Computed values

PBEsol on r2SCAN+rVV10 geometries predicts that a substrate-free Hf0.5Zr0.5O2 film 8 cation layers thick, cut parallel to the (112) plane of the tetragonal P42/nmc crystal (top and bottom each with 1 replacement(s) of one O by 2 F per 37 Å² cell, alternating atomic layers of Hf and Zr, (hkl) in the 3.6 × 3.6 × 5.2 Å setting) (remark: not checked against measurements; the film left that phase as it relaxed, and what it became depends on the search; rough, as the bare film leaves this phase) has an E_sub per substitution of 2 F for one O on the pristine slab, using HF and producing H2O (negative when energetically favoured) of -2.889 eV.
PBEsol on r2SCAN+rVV10 geometries predicts that a free-standing HfO2 slab (parent phase: polar orthorhombic Pca21, orientation: (001), cation layers: 6) (polar c axis, 1 H2O adsorbed on each surface per 26 Å² cell, surfaces labeled by the as-cut polarization) (remark: the same calculation in r2SCAN+rVV10 missed its lab check; the film left that phase as it relaxed, and what it became depends on the search; rough, as the bare film leaves this phase) has an adsorption energy per H2O relative to the bare film (negative if favorable) of -1.392 eV.
LDA on r2SCAN+rVV10 geometries predicts that a free-standing ZrO2 slab (parent phase: polar orthorhombic Pca21, orientation: (001), cation layers: 6) (c as the polar axis, uptake of 1 H2O per surface plus transfer of 1 H⁺ from the positive to the negative surface, cell area 27 Å²) (remark: not checked against measurements; rough, as the bare film leaves this phase) has a H2O adsorption energy per cell relative to the bare film (negative = favorable) of -4.373 eV.
r2SCAN on r2SCAN+rVV10 geometries predicts that a free-standing (0001) film of 4 cation layers cut from wurtzite (P63mc) GaN (2×2 cell, with 3 × (F⁻ added on the positive face and H⁺ added on the negative face) per 35 Å² cell) (remark: not checked against measurements; rough, as the bare film leaves this phase) has an energy of reaction of the pristine film with HF, per charge pair formed on its faces (negative if exothermic) of -3.462 eV.
HSE06 on r2SCAN+rVV10 geometries gives a freestanding (0001)-oriented film of wurtzite AlN (P63mc, 3 cation layers thick) ((2×2) cell, OH⁻(ads) on the (+) face, H⁺(ads) on the (−) face, 3 of each per 33 Å²) (remark: not checked against measurements; rough, as the bare film leaves this phase) an energy of reaction of the pristine film with H2O, per charge pair formed on its faces (negative if exothermic) of -2.556 eV.